[DFT (r2SCAN)] Nb3SbS6 [Cm, no. 8], temperature: 300: κL along the highest-κ direction at 300 K (r2SCAN, BTE) = 10.62 W/m·K, κ_lat along the lowest-conductivity axis (T = 300 K, r²SCAN) = 2.49 W/m·K, r2SCAN anisotropy ratio (max/min) of the lattice thermal conductivity κL at 300 K = 4.3, average LTC at 300 K excluding isotope scattering, from r2SCAN Boltzmann transport calculations = 7.51 W/m·K, mean relative phonon linewidth at 300 K (r2SCAN) = 0.8 %, proportion of heat-carrying phonon scattering due to four-phonon interactions in an r2SCAN BTE calculation at 300 K = 6 %
[r2SCAN's bands fitted to HSE06's (with spin-orbit coupling)] Pd3Rb2S4 [Fmmm, no. 69], temperature: 600, bands: hse06, doping: 21: HSE06+SOC band gap of the bands used (negative for band overlap) = 2.20 eV